## AuSnTe (space group P213)
r²SCAN+rVV10 results
D_calc: 9.50 g cm⁻³
energy relative to the most stable decomposition products: -7 meV atom⁻¹
energy of cohesion: 3.46 eV atom⁻¹
DOS(EF): 0.36 per eV per atom

## trigonal Ti₃Al₈N₁₂ (space group P31m)
HSE06 hybrid DFT results
computed band-gap energy: 2.08 eV

## monoclinic BiGa₃InNa₃KSb₁₅ (space group Pm)
perturbation theory (r²SCAN) results
electronic relative permittivity εel provided to AMSET: 14.0

## tetragonal YSbSe (space group P4/nmm), spin-orbit: if heavy
the Boltzmann equation for a metal (on r²SCAN's electron-phonon coupling, with PBEsol's spin-orbit correction) results
resistivity due to phonon scattering at room temperature, calculated with the r2SCAN functional and any correction for spin-orbit interaction: 20.39 micro-ohm cm
phonon-limited resistivity at room temperature along the most conductive direction (r2SCAN, with any spin-orbit correction): 13.64 micro-ohm cm
r2SCAN electrical resistivity anisotropy ratio (max/min, including any SOC correction): 141.90
electronic mean free path ℓ at room temperature from r²SCAN, with any spin–orbit coupling correction included: 16.8 nm
Drude relaxation time at room temperature (r2SCAN, with any spin-orbit correction): 12.2 fs
ρ(300 K) for 8 nm × 8 nm wire (r2SCAN, SOC-corrected where applicable): 50.1 micro-ohm cm

## KIrAs (space group P4/nmm)
r2SCAN meta-GGA results
bulk modulus: 25 GPa

## Tl4PbTe3 (space group I4/mcm)
r²SCAN+rVV10 results
bulk modulus: 33 GPa

## tetragonal Al₅Fe₁₀Ta₄Tb (space group I4/mmm)
r2SCAN meta-GGA results
shear modulus μ: 88 GPa
elastic modulus: 214 GPa

## cubic RbCs₃SiTe₄ (space group P4̄3n), without spin polarization
r²SCAN+rVV10 results
shear modulus μ: 4.8 GPa
elastic modulus: 13 GPa

## tetragonal Al₂SiO₅ (space group I4₁/amd)
GGA-PBEsol results
net spin moment: 0.00 μB per atom

## HgS (space group P3121)
HSE06 hybrid DFT results
computed band-gap energy: 2.86 eV
expt.: band gap = 2.1 eV (red form)

## orthorhombic GeOsS (space group Pmn2₁), temperature: 300, grain: 20
r²SCAN+rVV10 results
c-axis lattice thermal conductivity at room temperature from the Boltzmann transport equation with r2SCAN: 26.79 W m-1 K-1

## triclinic TeSe₅ (space group P1), (12̄1) face
r²SCAN+rVV10 results
surface energy γ: 0.26 J m-2

## tetragonal AlInAg₂Te₄ (space group I4̄), temperature: 300
r2SCAN meta-GGA results
c-axis lattice thermal conductivity at room temperature from the Boltzmann transport equation with r2SCAN: 1.55 W m-1 K-1

## tetragonal BiLaSb (space group I4/mmm)
r²SCAN+rVV10 results
D_calc: 8.10 g cm⁻³
energy relative to the most stable decomposition products: 149 meV atom⁻¹
energy of cohesion: 4.05 eV atom⁻¹
DOS(EF): 0.52 per eV per atom

## cubic SnHgRa₂ (space group Fm3̄m)
r2SCAN meta-GGA results
net spin moment: 0.00 μB per atom

## rhombohedral Ru₃Zr₂SbAs (space group R3m), gap: HSE06, wavelength: 365, period: 100, width: 30, height: 150
Meep, on r²SCAN with the gap of HSE06 results
wire-grid polarizer extinction ratio at 365 nm: 52.7 dB
pass-axis transmittance of the wire grid at 365 nm: 59 %